Simulation summary

YMnSi (space group No. 129) / r2SCAN / epitaxial strain on iron (001) at the optimal symmetry-conserving lattice match: 0.7 % / minimal coincident interface area (MCIA) with Fe(001) at 2% tolerance: 16 Å² / misfit strain ε on Fe(001) (optimal simple match with symmetry preserved): 0.7 % / strain ε at the optimal simple lattice match with Fe(001): 0.7 %
CsMnCl4 (space group P4/mmm) / r2SCAN+U+rVV10 / computed bandgap energy: 0.0 eV
CaMn2Si2 (space group I4/mmm) / PBE / ρ<sub>calc</sub>: 4.23 g/cc / ΔE vs. competing phases: 25 meV/atom / cohesion energy: 4.17 eV atom⁻¹ / D(E<sub>F</sub>): 0.45 per eV per atom
SrFe2As2 (space group I4/mmm) / PBE / magnetic moment per atom: 0.0 μB per atom